Calculated properties

r2SCAN gives Al on Si's site with added H near the interface of nitrided SiO2 on 4H-SiC(11-20) (2.1 Å into the 4H-SiC from interface 1) (remark: one site in one model; one charge is only metastable; the passivant doesn't stay bonded at the defect; its depth differs with its charge; the same calculation in HSE06 missed its lab check) a Fermi level above the 4H-SiC VBM at which charge states 0 and -1 have equal formation energy of 4.28 eV.